DFT results

- monoclinic Ge$_{5}$Si$_{3}$ [Pm]: evGW@r2SCAN computed widest gap near the Fermi level 0.660 eV, computed gap between filled and empty levels 0.660 eV
- orthorhombic FPb$_{3}$Sr$_{5}$ [Fmmm], neutral missing Pb atom (9-fold site), 36-atom cell, from the pure elements: hybrid DFT (HSE06) (remark: doubtful: it includes the strain energy of another functional's geometry) formation energy 0.84 eV
- orthorhombic MgO$_{5}$Si$_{2}$ [Cmcm]: DFT (r2SCAN) formation energy -2.81 eV/atom
- orthorhombic In$_{3}$O$_{4}$V [Imm2]: SCAN hole mass (harmonic mean over directions) 0.417 m_e
- trigonal Bi$_{2}$NiPt [P-3m1], (11-20) surface, 4.3 Å film: r2SCAN+rVV10 surface energy 0.71 J/m2
- monoclinic K$_{2}$Te$_{5}$ [C2/m], Te-site Sb (4-fold site), 1 in 20: PBEsol0 largest spin moment on one atom 0.082 μB
- tetragonal Co$_{4}$CuSc$_{5}$ [P4/mmm], (101) surface, 12.0 Å film: DFT (r2SCAN) density of states within about 0.2 eV of the Fermi level 0.628 states/eV per atom
- rhombohedral InSe$_{2}$Y [R-3m], Y-site Ba, 1 in 7: MACE-MPA-0 (machine-learned potential) substitution energy 0.92 eV